At the HSE06 level, the (100) surface of Y2Sc3GaN6 (C2/m) (13.7 Å film) shows a mean distance to the nearest neighbour of 2.172 Å, a distance between the film's outermost nuclei of 11.42 Å and a shortest distance between two atoms of 2.056 Å. According to r²SCAN, Li₄CuNCl₂ (100) (Immm, #71) (t_film = 7.2 Å) has a mean distance to the nearest neighbour of 2.021 Å, a distance between the film's outermost nuclei of 6.047 Å and a shortest distance between two atoms of 1.748 Å. According to r²SCAN, the (10-10) surface of Mn2Ga2Sn (P-3m1) (11.3 Å film) has a mean distance to the nearest neighbour of 2.537 Å, a distance between the film's outermost nuclei of 10.44 Å and a shortest distance between two atoms of 2.501 Å. According to PBEsol, a (110)-oriented film of LaCoPdP₂ (approximately 8 Å in thickness, {100}-oriented in the parent tetragonal frame, nickel in place of the outermost cobalt) has a mean distance to the nearest neighbour of 2.434 Å, a height between the outermost atoms of 6.362 Å and a distance from a replaced site to the nearest atom of the rest of the film of 2.244 Å. According to r²SCAN, RhPt₅ (100) (Cmmm, #65) (t_film = 9.7 Å) has a mean distance to the nearest neighbour of 2.721 Å, a distance between the film's outermost nuclei of 7.713 Å and a shortest distance between two atoms of 2.694 Å. At the r²SCAN level, the (100) surface of Ni4InSn6 (I-42m) (10.1 Å film) shows a mean distance to the nearest neighbour of 2.543 Å, a distance between the film's outermost nuclei of 9.015 Å and a shortest distance between two atoms of 2.346 Å. At the r²SCAN level, TaRu₃Al₂ (110) (P4/mmm, #123) (t_film = 4.3 Å) shows a mean distance to the nearest neighbour of 2.554 Å, a distance between the film's outermost nuclei of 2.456 Å and a shortest distance between two atoms of 2.533 Å. At the r²SCAN+D3(BJ) level, a free-standing 2D crystal of TaWReS₆ (Cm, #8) (thickness of 2 layers) shows a mean distance to the nearest neighbour of 2.399 Å, a height between the outermost atoms of 9.388 Å and a mean spacing of the layers of 6.212 Å.